First-principles data

With RPBE//rev-vdW-DF2, we obtain for the bond scission of adsorbed CH3C(O)CHC(CH2)O that gives CH2C(O)CHC(CH2)O* and H* on cobalt (0001) a reaction barrier measured from the adsorbed reactant of 0.90 eV.
Calculations on the reaction CH3CH(CH3)NCH2* → CH3CH(CH3)NCH* + H* on Si-terminated CoSi2(111) with RPBE//rev-vdW-DF2 yield a reaction barrier measured from the adsorbed reactant of 0.53 eV and an E_TS relative to the gas-phase reactant of 0.25 eV.
With RPBE//rev-vdW-DF2, we obtain for the reaction CH2NCH2* → CH2NCH* + H* on Cu(111) a reaction barrier measured from the adsorbed reactant of 1.12 eV.
Calculations on bond cleavage in Ta(NH3)I5* yielding Ta(NH3)I4* + I* on ε-TaN(10-11) terminated by N atoms with r²SCAN+rVV10//rev-vdW-DF2 (remark: the same calculation in rev-vdW-DF2 missed its lab check) yield a reaction barrier measured from the adsorbed reactant of 0.02 eV.
Calculations on splitting of Ir(CH2CHCH2)(CO)* into co-products Ir(CO)* and CH2CHCH2* on the (211) face of iridium with r²SCAN+rVV10//rev-vdW-DF2 (remark: the same calculation in rev-vdW-DF2 missed its lab check) yield a reaction barrier measured from the adsorbed reactant of 0.09 eV.
Calculations on the reaction AlH2(EtCp)* → AlH2* + (EtCp)* on Al-terminated RuAl(100) with optB88-vdW//rev-vdW-DF2 (remark: the same calculation in rev-vdW-DF2 missed its lab check) yield a reaction barrier measured from the adsorbed reactant of 0.77 eV and an E_TS relative to the gas-phase reactant of -1.89 eV.
With optB88-vdW//rev-vdW-DF2, we obtain for splitting of CH2C(C)C(CHC)CHCHCC* into co-products CCHCCHCHCC* and CH2CC* on the (10-11) face of ruthenium (remark: the same calculation in rev-vdW-DF2 missed its lab check) a reaction barrier measured from the adsorbed reactant of 0.84 eV.
Calculations on the reaction AlCpCl* → Al(Cp)* + Cl* on Al/Sc-terminated Al3Sc(111) with rev-vdW-DF2 (remark: this method missed its lab check) yield a reaction barrier measured from the adsorbed reactant of 0.17 eV.
With RPBE//rev-vdW-DF2, we obtain for splitting of CH2OH* into co-products CH2* and OH* on the (111) face of nickel a reaction barrier measured from the adsorbed reactant of 0.66 eV.
Calculations on SiCl3N(C(CH3)(NCH3))(CH3)* → SiCl2N(C(CH3)(NCH3))(CH3)* + Cl* on the Ru/Si-terminated (110) surface of CsCl-type RuSi with optB88-vdW//rev-vdW-DF2 (remark: the same calculation in rev-vdW-DF2 missed its lab check; an adsorbed state has a lower form, perhaps behind a barrier; a lower, chelated state may have been missed) yield a reaction barrier measured from the adsorbed reactant of 0.68 eV.
With RPBE//rev-vdW-DF2, we obtain for the reaction AlH2Cl* → AlHCl* + H* on Al/Ir-terminated IrAl(110) (remark: a bond is so stretched that an adsorbate may be little more than its pieces) a reaction barrier measured from the adsorbed reactant of 0.10 eV.
With r²SCAN+rVV10//rev-vdW-DF2, we obtain for the reaction iPr-amd* → CH3CH(CH2)NC(CH3)NCH(CH3)CH3* + H* on Al/Ni-terminated NiAl(110) (iPr-amd: N,N'-diisopropylacetamidinate) (remark: the same calculation in rev-vdW-DF2 missed its lab check) a reaction barrier measured from the adsorbed reactant of 1.14 eV.
With RPBE//rev-vdW-DF2, we obtain for the reaction Rh(Cp)* → Rh(cyclo[CCHCHCHCH])* + H* on Rh(211) a reaction barrier measured from the adsorbed reactant of 1.06 eV.
Calculations on the reaction HBr* → Br* + H* on Mo(110) precovered with 6.2 Br per nm² (1.12 nm² cell) with RPBE//rev-vdW-DF2 (remark: the saddle is mainly another motion than the bond's breaking; the reactant is unbound in this method, so this means little) yield a reaction barrier measured from the adsorbed reactant of 0.05 eV.
With RPBE//rev-vdW-DF2, we obtain for the reaction SiBr2CH3* → SiBrCH3* + Br* on Si-terminated TaSi2(10-12) (remark: the top lies below the separated reactants or products) a reaction barrier measured from the adsorbed reactant of -0.10 eV.
With RPBE//rev-vdW-DF2, we obtain for the cyclo[CH(SiH)CHCHCHCH](ad) → C5H5(ad) + SiH(ad) step on the Si termination of hexagonal MoSi2(10-11) a reaction barrier measured from the adsorbed reactant of 0.81 eV.
Calculations on the reaction cyclo[CH2CH2CH2CH2CH]* → cyclo[CH2CH2CH2CHCH]* + H* on Si-terminated TiSi(210) (axes b < c < a) with r²SCAN+rVV10//rev-vdW-DF2 (remark: the same calculation in rev-vdW-DF2 missed its lab check) yield a reaction barrier measured from the adsorbed reactant of 0.59 eV.
With optB88-vdW//rev-vdW-DF2, we obtain for the reaction Co(tmeda)Cl2* → Co(CH3N(CH3)CH2CHN(CH3)CH3)Cl2* + H* on Al/Co-terminated CoAl(110) (tmeda: tetramethylethylenediamine) (remark: the same calculation in rev-vdW-DF2 missed its lab check) a reaction barrier measured from the adsorbed reactant of 1.83 eV and an E_TS relative to the gas-phase reactant of -0.21 eV.
With optB88-vdW//rev-vdW-DF2, we obtain for the bond scission of adsorbed AlH3F that gives AlH2F* and H* on tungsten (110) (remark: the same calculation in rev-vdW-DF2 missed its lab check) a reaction barrier measured from the adsorbed reactant of 0.07 eV.
Calculations on the reaction Cu(hfac)(vtms)* → Cu(vtms)* + hfac* on Al-terminated θ-CuAl2(001) precovered with 15.9 Al per nm² (1.83 nm² cell, hfac: hexafluoroacetylacetonate, vtms: vinyltrimethylsilane, SiC5H12) with RPBE//rev-vdW-DF2 (remark: the surface itself rearranges; a bond is so stretched that an adsorbate may be little more than its pieces; an adsorbed state may be short-lived; it may split as it lands; the saddle has no imaginary mode on a rigid slab; the top lies below the separated reactants or products) yield a reaction barrier measured from the adsorbed reactant of -0.04 eV.
Calculations on the dissociation of MoO2(HCl)NCl* into MoO2NCl* and HCl* on Mo/N-terminated β-Mo2N(001) with optB88-vdW//rev-vdW-DF2 (remark: the same calculation in rev-vdW-DF2 missed its lab check; only an estimate, as no saddle converged) yield a reaction barrier measured from the adsorbed reactant of 0.21 eV.
With r²SCAN+rVV10//rev-vdW-DF2, we obtain for the dissociation step Si2Cl6(a) → 2 SiCl3(a) on PtSi(011) with an outermost Si layer (cell edges b < a < c) (remark: the same calculation in rev-vdW-DF2 missed its lab check; DFT didn't follow the whole path) a reaction barrier measured from the adsorbed reactant of 0.43 eV and an E_TS relative to the gas-phase reactant of -0.14 eV.
With rev-vdW-DF2, we obtain for the AlCl3I* → AlCl3* + I* step on the Al-terminated γ-TiAl(110) slab (remark: this method missed its lab check) a reaction barrier measured from the adsorbed reactant of 0.71 eV.
With rev-vdW-DF2, we obtain for SiH3I(ads) → SiH2I(ads) + H(ads) on Si-terminated NbSi2(10-12) (remark: this method missed its lab check; it probably has a faster way to split; the saddle is mainly another motion than the bond's breaking) a reaction barrier measured from the adsorbed reactant of 0.12 eV and an E_TS relative to the gas-phase reactant of -0.39 eV.
Calculations on the reaction IrH(PF3)* → IrH* + PF3* on Si-terminated IrSi(011) (axes b < a < c) with rev-vdW-DF2 (remark: this method missed its lab check; a much lower path may exist; only an estimate, as no saddle converged) yield a reaction barrier measured from the adsorbed reactant of 1.95 eV.
With RPBE//rev-vdW-DF2, we obtain for the reaction Ti(N(CH3)2)2CpN* → Ti(N(CH3)2)2(Cp)* + N* on N/Ti-terminated TiN(100) (remark: a much lower path may exist; DFT didn't follow the whole path) a reaction barrier measured from the adsorbed reactant of 2.37 eV.
Calculations on bond scission in adsorbed CH3CH2CH2CH yielding CH3CH2CH2C* + H* on the Ni/Si termination of NiSi(010) (Miller indices for b < a < c) with r²SCAN+rVV10//rev-vdW-DF2 (remark: the same calculation in rev-vdW-DF2 missed its lab check) yield a reaction barrier measured from the adsorbed reactant of 0.91 eV.
With r²SCAN+rVV10//rev-vdW-DF2, we obtain for the reaction SiH3I* → SiH2I* + H* on Co/Si-terminated CoSi(100) (remark: the same calculation in rev-vdW-DF2 missed its lab check; it probably has a faster way to split; the slab's lower magnetic state isn't used) a reaction barrier measured from the adsorbed reactant of 0.33 eV and an E_TS relative to the gas-phase reactant of -1.94 eV.
With optB88-vdW//rev-vdW-DF2, we obtain for the bond scission of adsorbed CH2CO that gives CH2C* and O* on platinum (111) (remark: the same calculation in rev-vdW-DF2 missed its lab check) a reaction barrier measured from the adsorbed reactant of 2.29 eV and an E_TS relative to the gas-phase reactant of 0.47 eV.
With RPBE//rev-vdW-DF2, we obtain for the reaction SiBr* → Br* + Si* on Si-terminated tetragonal WSi2(112) a reaction barrier measured from the adsorbed reactant of 0.24 eV.
Calculations on the reaction CH2N* → HCN* + H* on Si-terminated NiSi2(111) with r²SCAN+rVV10//rev-vdW-DF2 (remark: the same calculation in rev-vdW-DF2 missed its lab check; the barrier may be too low, as DFT didn't follow the whole path) yield a reaction barrier measured from the adsorbed reactant of 1.30 eV.
With optB88-vdW//rev-vdW-DF2, we obtain for the reaction AlH(N(CH3)2)* → Al(N(CH3)2)* + H* on Al-terminated Al3Ti(110) (remark: the same calculation in rev-vdW-DF2 missed its lab check) a reaction barrier measured from the adsorbed reactant of 0.80 eV.